Calculated properties

1. GeS4Y2 (space group No. 119), +0.75% [001] uniaxial strain: PBE elastic strain energy 0.432 meV per atom, uniaxial stress (+ tensile, − compressive) 0.840 GPa
2. Hf3N4O6Zr3 (space group No. 8), under +1.5% shear between [001] and [100]: MACE-MPA-0 (machine-learned potential) elastic strain energy 0.751 meV per atom, shear stress σs 1.107 GPa
3. AlGaIn2O6 (space group No. 187), -0.75% (0001) biaxial strain: PET-OMat-S (machine-learned potential) elastic strain energy 1.262 meV per atom, direction-averaged in-plane stress σip (positive for tension) -2.331 GPa
4. HfTi3Si4 (space group Pm), -0.5% biaxial strain in the (001) plane: PET-OMat-S (machine-learned potential) elastic strain energy 0.653 meV per atom, direction-averaged in-plane stress σip (positive for tension) -1.354 GPa
5. GaAlP2 (space group R3m), +4.5% biaxial strain in the (0001) plane, other dimensions held: MACE-MPA-0 (machine-learned potential) elastic strain energy 52.20 meV per atom, direction-averaged in-plane stress σip (positive for tension) 8.118 GPa
6. AsNb4P5Ta2 (space group No. 8), +1% strain along the [001] axis, no transverse cell relaxation: PBE elastic strain energy 1.366 meV per atom, uniaxial stress (+ tensile, − compressive) 3.000 GPa
7. MgO3Zn2 (space group No. 36), -3% (001) biaxial strain: PET-MAD-S 1.6 (machine-learned potential) elastic strain energy 15.11 meV per atom, direction-averaged in-plane stress σip (positive for tension) -7.037 GPa
8. Cl16Ga4Hg11P4 (space group No. 12), +1% [001] uniaxial strain: PET-OMAD-S (machine-learned potential) elastic strain energy 0.153 meV per atom, uniaxial stress (+ tensile, − compressive) 0.143 GPa
9. lead titanate (space group No. 160), +2% strain along the [0001] axis, no transverse cell relaxation: PBE elastic strain energy 2.213 meV per atom, uniaxial stress (+ tensile, − compressive) 2.941 GPa
10. molybdenum disulfide, two-dimensional crystal, +1% uniaxial strain along the shortest lattice vector: PBE elastic strain energy 1.087 meV per atom, σ2D (uniaxial, tensile positive) 1.187 N/m
11. GeMg2O6Sn (space group No. 146), +1.6% [1-100] uniaxial strain: MACE-MPA-0 (machine-learned potential) elastic strain energy 1.991 meV per atom, uniaxial stress (+ tensile, − compressive) 3.650 GPa
12. beta-iron monoboride, +2.4% (001) biaxial strain: PBE (remark: doubtful) elastic strain energy 13.69 meV per atom
13. lithium tantalate (space group No. 63), -3% (100) biaxial strain, out-of-plane dimension fixed: PBEsol elastic strain energy 20.68 meV per atom, direction-averaged in-plane stress σip (positive for tension) -8.131 GPa
14. ScGaO3 (space group P63/mmc), +2.4% biaxial strain in the (11-20) plane, other dimensions held: LDA elastic strain energy 17.16 meV per atom, direction-averaged in-plane stress σip (positive for tension) 10.10 GPa
15. GeO6Si2 (space group No. 21), +1.6% (001) biaxial strain: rigid-ion Morse (force field) elastic strain energy 3.062 meV per atom, direction-averaged in-plane stress σip (positive for tension) 2.048 GPa
16. ordered InSe0.5S0.5 (space group No. 160), -0.75% [0001] uniaxial strain: PBE+D3(BJ) elastic strain energy 0.162 meV per atom, uniaxial stress (+ tensile, − compressive) -0.241 GPa
17. BCoNi (space group No. 46), -1.5% (001) biaxial strain, out-of-plane dimension fixed: MACE-MPA-0 (machine-learned potential) elastic strain energy 6.869 meV per atom, direction-averaged in-plane stress σip (positive for tension) -8.744 GPa
18. CHfSiTa (space group No. 160), +2.4% (0001) biaxial strain, out-of-plane dimension fixed: PET-MAD-S 1.6 (machine-learned potential) elastic strain energy 18.94 meV per atom, direction-averaged in-plane stress σip (positive for tension) 8.329 GPa
19. CoNi2Si6 (space group No. 139), +2% [100] uniaxial strain: GFN1-xTB (tight binding) elastic strain energy 1.705 meV per atom, uniaxial stress (+ tensile, − compressive) 1.826 GPa
20. ordered Mg0.5Zn0.5O (space group No. 123), +3% strain along the [110] axis, no transverse cell relaxation: PBEsol elastic strain energy 6.183 meV per atom, uniaxial stress (+ tensile, − compressive) 6.864 GPa
21. lithium bismuthide (space group No. 194), -2.4% strain along the [0001] axis, no transverse cell relaxation: PET-OMat-S (machine-learned potential) elastic strain energy 2.691 meV per atom, uniaxial stress (+ tensile, − compressive) -1.764 GPa
22. T2-B2SiV5, +1.6% (100) biaxial strain, out-of-plane dimension fixed: PET-OMat-S (machine-learned potential) elastic strain energy 9.201 meV per atom, direction-averaged in-plane stress σip (positive for tension) 7.917 GPa
23. stannite-type copper cadmium tin selenide, +2% [110] uniaxial strain: r2SCAN elastic strain energy 1.885 meV per atom, uniaxial stress (+ tensile, − compressive) 1.249 GPa
24. Br10K3ORe2 (space group No. 139), -3% strain along the [001] axis, no transverse cell relaxation: MACE-MPA-0 (machine-learned potential) elastic strain energy 1.841 meV per atom, uniaxial stress (+ tensile, − compressive) -0.559 GPa